Simulation summary

Compound; System; Functional; Remark; Initial-state ΔBE(In 1s) vs. the In mean in the defect-free film [eV]; In 1s BE shift (initial state only, same atom, defective minus pristine) [eV]
amorphous InGaZnO4 (cooled at 270 K/ps); "In atom (bonded to 4 O and 1 H; to 5 O without the defect; 1.78 Å from the defect) at interstitial H (charge -1; as H on metal; nearest metals Zn at 1.7 Å, In at 1.8 Å, Ga at 2.5 Å, Zn at 3.3 Å and Zn at 3.3 Å)"; DFT (r2SCAN); "not checked against measurements; a learned potential made the glass; usually not the lowest form at this charge; without the cell's charged background, about 0.2 eV higher per unit of positive charge; with the core hole its sign may differ"; 0.09; 0.11